Computed values

compound  space group  functional  mean Bader basin volume (Pd) [Å³]  mean Bader basin volume (Ag) [Å³]
Pd5Ag2  R-3m, no. 166  r²SCAN  15.8  15.3